Simulation summary

| Crystal | Symmetry | Case | Method | Remark | Result |
|---|---|---|---|---|---|
| BaPt₂Cd₄ | P4₂/mnm | at the r2SCAN equilibrium geometry | HSE06 | - | G/A (ballistic) across (001) 0.481 ×10¹⁵ S/m²; G/A (ballistic) across (100) 0.358 ×10¹⁵ S/m²; G/A (ballistic) across (110) 0.369 ×10¹⁵ S/m²; G/A (ballistic) across (101) 0.486 ×10¹⁵ S/m²; G/A (ballistic) across (111) 0.477 ×10¹⁵ S/m² |
| C40 NbSi₂ | P6₂22 | - | LAK | not checked against measurements | G/A (ballistic) across (0001) 0.342 ×10¹⁵ S/m²; G/A (ballistic) across (101̄0) 0.353 ×10¹⁵ S/m²; G/A (ballistic) across (112̄0) 0.368 ×10¹⁵ S/m²; G/A (ballistic) across (101̄1) 0.379 ×10¹⁵ S/m²; ⟨G/A⟩ in the ballistic limit, averaged over all plane normals 0.371 ×10¹⁵ S/m² |
| Pt2Te3 | R-3m | r2SCAN structure | LAK | without dispersion, so weakly bound layers or chains may lie too far apart | G/A (ballistic) across (0001) 0.128 ×10¹⁵ S/m²; G/A (ballistic) across (101̄0) 0.282 ×10¹⁵ S/m²; G/A (ballistic) across (112̄0) 0.278 ×10¹⁵ S/m²; G/A (ballistic) across (101̄1) 0.283 ×10¹⁵ S/m² |
| Li2PdAl | F-43m | r2SCAN structure | HSE06 | - | G/A (ballistic) across (001) 0.943 ×10¹⁵ S/m²; G/A (ballistic) across (110) 0.896 ×10¹⁵ S/m²; G/A (ballistic) across (111) 0.918 ×10¹⁵ S/m² |
| Ga | Cmcm | - | r2SCAN | not checked against measurements; the lattice has imaginary phonons at 295 K in one or more functionals | G/A (ballistic) across (111) 1.07 ×10¹⁵ S/m²; ⟨G/A⟩ in the ballistic limit, averaged over all plane normals 1.04 ×10¹⁵ S/m² |
| LuPdGa | Pnma | r2SCAN-optimized geometry with lattice parameters b < a < c | PBEsol | - | G/A (ballistic) across (111) 0.581 ×10¹⁵ S/m² |
| SrNiGe2 | Cmcm | r2SCAN structure, axes c < a < b | LAK | - | G/A (ballistic) across (001) 0.661 ×10¹⁵ S/m²; G/A (ballistic) across (100) 0.540 ×10¹⁵ S/m²; G/A (ballistic) across (010) 0.376 ×10¹⁵ S/m²; G/A (ballistic) across (110) 0.536 ×10¹⁵ S/m²; G/A (ballistic) across (101) 0.595 ×10¹⁵ S/m²; G/A (ballistic) across (011) 0.650 ×10¹⁵ S/m² |
| C14 ZrOs₂ | - | at the r2SCAN equilibrium geometry | PBEsol | - | G/A (ballistic) across (0001) 0.570 ×10¹⁵ S/m²; G/A (ballistic) across (101̄0) 0.397 ×10¹⁵ S/m²; G/A (ballistic) across (112̄0) 0.403 ×10¹⁵ S/m²; G/A (ballistic) across (101̄1) 0.453 ×10¹⁵ S/m² |